crystal & space group & system & method & remark & result \\
\hline
monoclinic Cs2ZrBr5Cl & Cm & - & DFT (r2SCAN) & doubtful & hole mass (harmonic mean over directions) 2.145 m_e \\
Pb2Sn3HgSe6 & Cm & on the lattice of Pb2Sn3HgS6 & DFT (r2SCAN) & - & lowest optical phonon at the zone centre (negative if imaginary) 27.04 cm⁻¹ \\
rhombohedral BaB2PbO6 & R-3 & - & hybrid DFT (HSE06) & without LO-TO splitting & top optical phonon 1234 cm-1 \\
Ag2POF5 & Imm2 & - & GW (G0W0 from r²SCAN) & - & computed smallest direct gap 5.314 eV \\
tetragonal B4P2BiSb & P-4m2 & - & hybrid DFT (HSE06) & - & computed band gap 0.82 eV \\
rhombohedral Ca2Y4SO7 & R3m & - & r²SCAN+D3(BJ)-ATM & - & lowest optical phonon at the zone centre (negative if imaginary) 75.48 cm⁻¹; mean electronic relative permittivity 3.774; long-wavelength refractive index (mean over directions) 1.943; birefringence (extraordinary less ordinary index) 0.021 \\
BaSr2MgO & P4/mmm & - & OFR2 & - & energy of formation -1.08 eV/atom \\
SrPdH4 & Immm & - & PET-OMAD-S (machine-learned potential) & - & lowest optical phonon at the zone centre (negative if imaginary) 118.0 cm⁻¹ \\
monoclinic YLuF2Cl4 & C2 & - & DFT (LDA) & doubtful & mean electron mass 2.00 m_e \\
rhombohedral CsInS2 & R-3m & - & DFT (PBEsol) & - & shear modulus (Hill average) 22.06 GPa; Young's modulus (Hill average) 57.15 GPa; elastic constant C11 73.29 GPa; elastic constant C12 34.91 GPa; elastic constant C13 28.21 GPa \\
monoclinic ZnCd3SSe2Te & Cm & under uniaxial strain of +3% in the [010] direction, other dimensions fixed & PET-OMat-S (machine-learned potential) & - & lowest optical phonon at the zone centre (negative if imaginary) 34.54 cm⁻¹ \\
vacancy-ordered double perovskite Rb2TiCl6 & Fm-3m & - & DFT (r2SCAN) & - & computed band gap 2.45 eV \\